Computed values

An N atom (bonded to 3 C, and to Ti of the surface) of intact adsorbed NEt3 on clean TiN(100) (0.86 nm⁻² coverage) was studied in RPBE ΔSCF on r²SCAN+rVV10 geometries (remark: not checked against measurements; the hole is probably overscreened in this small cell), where its core-level N 1s binding-energy shift (relative to N bonded to 3 C in gaseous NEt3, after adding the adsorbate-free surface's work function) equals -0.59 eV.

Within r²SCAN-D4//ωB97X-D3(BJ), gaseous CoH(OH)(CO)2(NO) (remark: spin-contaminated) is found to have an energy of the triplet relative to the singlet of 59.8 kJ/mol.